Calculated properties

When rhombohedral BiCu$_2$Sn$_4$ [No. 166] is calculated with HSE (remark: without LO-TO splitting), the ω$_{max}$(Γ) is 154 cm^-1.
When Pb2GeSn [R-3m] is calculated with PET-OMat-S (machine-learned potential) (remark: without LO-TO splitting), the ω$_{max}$(Γ) is 216 cm^-1.
When orthorhombic MoNi$_2$ [No. 63] is calculated with GGA-PBEsol (remark: without LO-TO splitting), the ω$_{max}$(Γ) is 283 cm^-1.
When tetragonal Cs$_2$MoOF$_5$ [No. 107] is calculated with GGA-PBEsol (remark: without LO-TO splitting), the ω$_{max}$(Γ) is 936 cm^-1.
We ran GGA-PBEsol on LaAgZnGa2 [I-4m2] (remark: without LO-TO splitting) and found that its ω$_{max}$(Γ) is 227 cm^-1.
When rhombohedral WAl$_5$ [No. 155] is calculated with EAM (force field) (remark: doubtful: it relaxed to a cell whose proportions differ from the given one's by over 8%; without LO-TO splitting), the ω$_{max}$(Γ) is 275 cm^-1.
When D022 VNi$_3$ (uniaxially strained by +1.6% along [001], zero transverse strain) is calculated with r²SCAN (remark: without LO-TO splitting), the ω$_{max}$(Γ) is 274 cm^-1.
We ran MACE-MPA-0+D3(BJ) (machine-learned potential) on 2-MnP4 [P-1] (+1% biaxial strain in the (010) plane) (remark: without LO-TO splitting) and found that its ω$_{max}$(Γ) is 475 cm^-1.
When Si4Ge3Sn [Cm] is calculated with r²SCAN (remark: without LO-TO splitting), the ω$_{max}$(Γ) is 500 cm^-1.
When monoclinic Ba$_2$SrCaSe$_4$ [No. 10] is calculated with SevenNet-l3i5 (machine-learned potential) (remark: without LO-TO splitting), the ω$_{max}$(Γ) is 161 cm^-1.
When tetragonal Ta$_3$VCr$_8$ [No. 115] is calculated with PET-OMat-S (machine-learned potential) (remark: without LO-TO splitting), the ω$_{max}$(Γ) is 412 cm^-1.
We ran LDA on trigonal BaPbSO$_6$ [No. 149] (remark: without LO-TO splitting) and found that its ω$_{max}$(Γ) is 717 cm^-1.
When CaIn2GaAl [I-4m2] is calculated with PET-OMAD-S (machine-learned potential) (remark: without LO-TO splitting), the ω$_{max}$(Γ) is 228 cm^-1.
We ran PET-OMAD-S (machine-learned potential) on cubic ZrPtPb [No. 216] (remark: without LO-TO splitting) and found that its ω$_{max}$(Γ) is 173 cm^-1.
We ran GGA-PBEsol on tetragonal B$_2$CO [No. 122] (remark: without LO-TO splitting) and found that its ω$_{max}$(Γ) is 1209 cm^-1.
We ran SevenNet-l3i5 (machine-learned potential) on monoclinic RbKTl$_2$In$_4$Te$_4$ [No. 12] (remark: without LO-TO splitting) and found that its ω$_{max}$(Γ) is 91 cm^-1.
We ran SevenNet-l3i5+D3(BJ) (machine-learned potential) on orthorhombic Sr$_2$HfSe$_4$ [No. 55] (remark: without LO-TO splitting) and found that its ω$_{max}$(Γ) is 202 cm^-1.
When monoclinic SrCuInSe$_3$ [No. 11] is calculated with GGA-PBEsol (remark: without LO-TO splitting), the ω$_{max}$(Γ) is 203 cm^-1.
We ran SevenNet-0 (machine-learned potential) on triclinic NaCuHgSnSSe$_3$ [No. 1] (remark: without LO-TO splitting) and found that its ω$_{max}$(Γ) is 291 cm^-1.
When trigonal BiSCl [No. 156] is calculated with HSE06+D3 (remark: without LO-TO splitting), the ω$_{max}$(Γ) is 270 cm^-1.
When trigonal InAl$_3$SbAs$_3$ [No. 156] ((10$\bar{1}$0)-plane biaxial strain: +3%) is calculated with GGA-PBEsol (remark: without LO-TO splitting), the ω$_{max}$(Γ) is 342 cm^-1.
When tetragonal PtNiAgAl$_3$ [No. 99] is calculated with GGA-PBEsol (remark: without LO-TO splitting), the ω$_{max}$(Γ) is 363 cm^-1.
We ran r²SCAN on trigonal ordered Rb$_{0.5}$Li$_{2.5}$Bi [No. 156] (remark: without LO-TO splitting) and found that its ω$_{max}$(Γ) is 428 cm^-1.
When tetragonal LaMn$_2$Si$_2$ [No. 139] is calculated with r²SCAN (remark: doubtful; without LO-TO splitting), the ω$_{max}$(Γ) is 355 cm^-1.
When tetragonal NbRu$_5$Al$_4$ [No. 123] is calculated with PET-OMat-S (machine-learned potential) (remark: without LO-TO splitting), the ω$_{max}$(Γ) is 337 cm^-1.
When rhombohedral Cu$_3$TaS$_3$Te [No. 160] is calculated with GGA-PBEsol (remark: without LO-TO splitting), the ω$_{max}$(Γ) is 411 cm^-1.
We ran MACE-MPA-0 (machine-learned potential) on PdBaSiGe2 [I4mm, #107] (remark: without LO-TO splitting) and found that its ω$_{max}$(Γ) is 256 cm^-1.
When monoclinic BaPd$_2$Sn$_2$ [No. 12] (ε_[100] = +2.4%, uniaxial) is calculated with MACE-MPA-0 (machine-learned potential) (remark: without LO-TO splitting), the ω$_{max}$(Γ) is 163 cm^-1.
We ran HSE on tetragonal Mg$_2$AuGaSe$_4$ [No. 121] (pressurized to 2 GPa) (remark: without LO-TO splitting) and found that its ω$_{max}$(Γ) is 299 cm^-1.
When monoclinic Mg$_4$BiAsN$_6$ [No. 8] is calculated with GGA-PBEsol (remark: without LO-TO splitting), the ω$_{max}$(Γ) is 761 cm^-1.
We ran MACE-MPA-0 (machine-learned potential) on orthorhombic Nb$_5$Mn [No. 65] (remark: without LO-TO splitting) and found that its ω$_{max}$(Γ) is 244 cm^-1.
When Ga4Te3Se [P3m1] is calculated with MACE-MPA-0+D3(BJ) (machine-learned potential) (remark: without LO-TO splitting), the ω$_{max}$(Γ) is 257 cm^-1.